Simulation summary

β-Si3N4 [P63/m], Mn on Si's site, charge -1, spin 2, about Cs symmetry, nucleus: N with 2 Si at 1.69 to 1.70 Å and 1 Mn at 1.85 Å, 1.85 Å from the atom with the most spin by hybrid DFT (HSE06) → ¹⁴N HFC principal value A_ii (lowest in magnitude) -2.68 MHz, intermediate-magnitude principal value of the ¹⁴N hyperfine tensor -4.23 MHz, largest-magnitude principal value of the ¹⁴N hyperfine tensor -6.68 MHz, core spin-polarisation contribution to the ¹⁴N Fermi contact term 0.49 MHz